First-principles data

* Ga7P5As2 [R3m, no. 160]: SevenNet-l3i5+D3(BJ) (machine-learned potential) bulk modulus K 74 GPa
* Ti2TaAl5 [Pmm2, no. 25]: MACE-MPA-0 (machine-learned potential) bulk modulus K 140 GPa
* CsCl-type LiHg [Pm-3m]: DFT (PBEsol) bulk modulus K 39 GPa
* YLuAgO2 [I4mm, no. 107]: MACE-MPA-0 (machine-learned potential) bulk modulus K 65 GPa